Calculated properties

At the r2SCAN linear response level, the palladium fluoride PdF2 (space group #61) shows a linear-response magnon bandwidth W of 153 meV, a linear-response Curie–Weiss temperature ΘCW of -470 K and a spin-wave speed c from linear-response exchange parameters of 60.2 km/s.
At the r2SCAN linear response level, the silver osmium oxide AgOsO3 (space group #167) shows a linear-response magnon bandwidth W of 193 meV, a linear-response Curie–Weiss temperature ΘCW of -531 K and a spin-wave speed c from linear-response exchange parameters of 69.7 km/s.
According to r2SCAN linear response, thiospinel CuFeCr4S8 has a linear-response magnon bandwidth W of 91 meV, a linear-response Curie–Weiss temperature ΘCW of -359 K, a magnon stiffness (linear response) of 415 meV Å² and a MFA Curie temperature from linear-response Jij of 465 K.
According to r2SCAN linear response, the rubidium nickel cobalt chloride Rb2NiCoCl6 (space group #123) has a linear-response magnon bandwidth W of 171 meV, a linear-response Curie–Weiss temperature ΘCW of -455 K, a spin-wave speed c from linear-response exchange parameters of 43.7 km/s and a linear-response MFA antiferromagnetic transition temperature T_N of 512 K.
At the r2SCAN linear response level, Sr3V2H2O5 (space group #71) shows a linear-response magnon bandwidth W of 169 meV.
According to r2SCAN linear response, RbCoFe3O7 (space group P3) has a linear-response magnon bandwidth W of 253 meV, a linear-response Curie–Weiss temperature ΘCW of -1454 K and a spin-wave speed c from linear-response exchange parameters of 53.5 km/s.
According to r2SCAN linear response, Sr2NbHO3 (space group #71) has a linear-response magnon bandwidth W of 300 meV, a linear-response Curie–Weiss temperature ΘCW of -647 K, a spin-wave speed c from linear-response exchange parameters of 149.1 km/s and a linear-response MFA antiferromagnetic transition temperature T_N of 735 K.
According to r2SCAN linear response, KFePdF6 (space group Pmmm) has a linear-response magnon bandwidth W of 434 meV, a linear-response Curie–Weiss temperature ΘCW of -564 K and a spin-wave speed c from linear-response exchange parameters of 39.7 km/s.